Calculated properties

| formula | symmetry | functional | result |
|---|---|---|---|
| ordered Ga$_{0.5}$Al$_{0.5}$P$_{0.25}$Sb$_{0.5}$As$_{0.25}$ | Pmm2 | GAM | formation energy per atom 0.05 eV/atom |
| HfTe$_{2}$ | R-3m | DFT-LDA | electronic DOS in a window of about ±0.2 eV centered on the Fermi energy 0.263 states/eV per atom; ⟨v$_{F}$⟩ 4.664 10⁵ m/s |